First-principles data

## trigonal Ba₂Zn₂O₂SeTe(112̄0) slab in P3m1, #156, d_slab = 6.3 Å
r2SCAN+D3(BJ)-ATM results
calculated minimum vertical band gap: 2.633 eV

## rhombohedral MgMoF₆ in R3̄, #148, substitutional tantalum impurity at the molybdenum site (TaMo), substituted fraction x = 1/4
HSE06 results
net μ_spin per cell: 7 μB
largest single-site spin moment (m_max): 2.043 μB

## cubic Ta₃In in Pm3̄n, #223, substitutional magnesium impurity at the indium site (MgIn), substituted fraction x = 1/8
r2SCAN+SOC results
average DOS within approximately ±0.4 eV of the Fermi level: 1.179 states/eV per atom

## Y2RhAl4Ge2 in I4/mmm, (100) surface, 6.2 Å film
WC results
electron work function: 3.83 eV

## triclinic TiVWFe₅Co₄ in P1, #1
PET-OMat-S (machine-learned potential) results
formation energy: -0.09 eV atom⁻¹

## CaMnAsH in P4/nmm, (100) surface, 5.7 Å film
LDA results
magnetization M: 0.63 μB per atom

## AgCu3In in P-1, (001) surface, 18.2 Å film
HSEsol results
average DOS within approximately ±0.2 eV of the Fermi level: 0.263 states/eV per atom

## tetragonal Co₄ZnAl₅(110) slab in P4/mmm, #123, d_slab = 6.0 Å
MACE-MPA-0 (machine-learned potential) results
E_surf: 1.72 J/m^2

## rhombohedral Cd₇S₆Se in R3m, #160, neutral interstitial hydrogen (Hᵢ), 42-site supercell, all Δμ = 0 relative to the elemental phases
PET-MAD-S 1.6+D3(BJ) (machine-learned potential) results
defect formation energy: 1.08 eV

## tetragonal Mn₂Fe₂Co₂SnSi in P4̄m2, #115
r2SCAN results
average DOS within approximately ±0.4 eV of the Fermi level: 0.759 states/eV per atom
spin polarization P close to the Fermi level: -41.49 %
largest single-site spin moment (m_max): 2.779 μB

## rhombohedral MgTiN₂(112̄0) slab in R3̄m, #166, d_slab = 4.5 Å
HSE06 results
E_surf: 3.06 J/m^2

## AuCuIn2Te4 in I-4
PBEsol results
formation energy: -0.19 eV atom⁻¹

## CeCo4B4-type YRh₄B₄, substitutional aluminum impurity at the boron site (AlB), substituted fraction x = 1/16
PBEsol results
ΔE_sub: -0.06 eV

## monoclinic AgAsO₃(110) slab in C2/m, #12, d_slab = 8.2 Å
PBEsol results
avg. NN distance rNN: 1.886 Å
film thickness (nucleus to nucleus): 7.683 Å
minimum interatomic distance: 1.698 Å

## Ba2AgAuSb2 in P-6m2, neutral Ag-on-Ba antisite, 24-atom cell
PBEsol results
average DOS within approximately ±0.4 eV of the Fermi level: 0.197 states/eV per atom

## Ga3AlAs3Sb in R3m, neutral Sb-on-As antisite (site 2 of 6), 48-atom cell, from the pure elements
GAM results
remark: doubtful: it includes the strain energy of another functional's geometry
defect formation energy: 0.69 eV

## orthorhombic SnSi₅ in Cmc2₁, #36, neutral interstitial lithium (Liᵢ), 36-site supercell
r2SCAN results
largest displacement of a host atom: 0.032 Å

## hexagonal MoZn₃ in P6₃/mmc, #194
r2SCAN results
a-axis length: 5.395 Å
length of lattice vector c: 8.911 Å
density: 8.636 g cm⁻³
avg. NN distance rNN: 2.695 Å
minimum interatomic distance: 2.690 Å

## Cs2Rh2NiS4, (110) film, about 8 Å thick (on the ordered crystal's own axes), with O for the outermost S
PBEsol+DMFT results
largest long-lived d-shell local moment in the paramagnetic state: 0.385 μB
highest instantaneous on-site magnetic moment of the d electrons: 1.311 μB
ratio of the quasiparticle effective mass to the band mass: 1.425

## tetragonal Ta₄Ru(100) slab in I4/m, #87, d_slab = 3.6 Å
mBEEF results
remark: doubtful: it includes the strain energy of another functional's geometry
E_surf: 2.87 J/m^2

## Hf₅In₂, thin film exposing the (100) face, around 13 Å thick, {211} surface in the parent cubic setting, substitutional Zr on the outermost Hf sites
PBEsol results
electron work function: 3.67 eV

## NiAg2Cu3Ir in Cm
PBEsol results
formation energy: 0.25 eV atom⁻¹

## monoclinic CdIn₂S₂Se₂ in C2, #5, substitutional lead impurity at the indium site (PbIn) (site 1 of 2), substituted fraction x = 1/10
PBEsol results
ΔE_sub: 1.42 eV

## tetragonal MnCo₄(110) slab in I4/m, #87, d_slab = 11.6 Å
r2SCAN results
electron work function: 4.52 eV